{"compound": "ordered Hf0.5Zr0.5O2", "space_group": "Pc", "system": "N on the O site, polar orthorhombic phase, Hf and Zr in alternate (001) planes, charge +2, at a 3-fold site of O, C1 symmetry, local vibrational mode: the only one, mainly a stretch of O-N", "method": "HSE06 at r2SCAN's lattice", "remark": "its lab check passed, but had no case like this", "harmonic wavenumber [cm-1]": 1051}
{"compound": "cubic NiAl", "space_group": "Pm-3m", "system": "one I atom captured by the Al monovacancy, I next to 8 Ni and 6 Al", "method": "r2SCAN", "Bader charge of I [e]": -0.38, "Bader volume of I [Å³]": 19.8}
{"compound": "zero-bias junction of FE Hf0.5Zr0.5O2(001) (Pca2_1) with Ti-terminated TiN(111) on both sides", "system": "8 cation planes thick, ordered alloy, rock-salt TiN strained to fit the film, abrupt single-domain model, polarization counted from cubic fluorite, with W in place of the metal of the electrode's first plane at its top interface, polarized away from the top interface", "method": "HSE06 band edges on the r2SCAN+rVV10 line-up", "remark": "this method missed its lab check; the film became distorted at an interface", "electron barrier (interface that the polarization points away from) [eV]": 1.75, "electron barrier (interface that the polarization points toward) [eV]": 0.81, "hole barrier (interface that the polarization points away from) [eV]": 3.98, "hole barrier (interface that the polarization points toward) [eV]": 4.91}
{"compound": "the reaction Al(CH3CH(CH2)CH3)F* → AlF* + CH3CH(CH2)CH3* on Al/Ru-terminated RuAl(110)", "method": "rev-vdW-DF2", "Al-C distance in the transition state (breaking bond) [Å]": 2.40, "magnitude of the transition state's imaginary frequency (rigid slab) [cm-1]": 80, "net Bader charge on the adsorbate in the transition state [e]": 0.64, "zero-point correction to the forward barrier [eV]": -0.02}
{"compound": "beta-Ga2O3", "space_group": "C2/m", "system": "Zr on Ga's site next to a vacancy of O, on the Ga site with 6 O neighbours at a mean 2.00 Å and the O site with 3 Ga neighbours at a mean 1.87 Å, net spin 0 μB at charge +1 and 1 μB at charge 0", "method": "HSE06", "remark": "the pair isn't bound at some charges; from an extrapolated curve; such barriers missed their lab check, and real ones can be far lower", "Marcus capture barrier (electron capture at charge +1) [eV]": 0.27}
{"compound": "zinc-blende Si0.5Ge0.5", "space_group": "F-43m", "system": "Ga–vacancy defect pair (Ga_{Si}–V_{Si}), an ordered alloy, charge 0, spin 1/2, about C1 symmetry, nucleus: Ge with 3 Si at 2.42 to 2.51 Å, 3.71 Å from the atom with the most spin", "method": "HSE06", "remark": "rough, as it's sensitive to the k-mesh; the isotropic part lacks core polarization", "isotropic ⁷³Ge hyperfine coupling a [MHz]": -23.9, "axial ⁷³Ge hyperfine coupling b (A∥ = a + 2b) [MHz]": -1.76}
{"compound": "pristine tungsten (110) substrate", "system": "C atom (bonded to 2 O and C, and to W of the surface) of intact adsorbed CF3COOH, coverage 0.88 per nm²", "method": "RPBE ΔSCF on r2SCAN+rVV10 geometries", "remark": "its lab check passed, but had no case like this", "core-level C 1s binding energy (from the Fermi level, calibrated to one measured line) [eV]": 286.80}
{"compound": "Si(100)-(2×1):H with one H bonded to each Si of every dimer", "system": "band of the antisymmetric C-H stretch of CH2 bonded to C and N (3 modes per cell) at the reacting site after the step Si-H* + Hf(NEt2)4 → Si-Hf(NEt2)3* + HNEt2, 1.2 nm² cell", "method": "rev-vdW-DF2", "remark": "not checked against measurements; the product may have lower forms", "infrared intensity (per cell, field normal to the surface) [km/mol]": 24}